Simulation summary

With HSE06 hybrid DFT, we obtain for the germanium-vacancy pair (Ge_Ga–V_Ga) in hexagonal GaN (charge +1, spin 3/2, about C1 symmetry, nucleus: Ga with 4 N at 1.93 to 1.94 Å, 3.89 Å from the atom with the most spin, mean of 3 alike) (remark: the ground state is unsure; the isotropic part lacks core polarization) a principal ⁶⁹Ga hyperfine value (smallest in size) of -33.6 MHz, a principal ⁶⁹Ga hyperfine value (middle in size) of -34.0 MHz and a principal ⁶⁹Ga hyperfine value (largest in size) of -34.8 MHz.